Computed values

At the r2SCAN+D3(BJ) level, C6H7NO3 [P21/m, monoclinic] (at a pressure of 3 GPa) shows a calculated minimum direct band gap of 3.324 eV.

At the r2SCAN0 level, TlGaSeTe [P-6m2, hexagonal] (-1.5% (0001) biaxial strain) shows a calculated minimum direct band gap of 0.999 eV.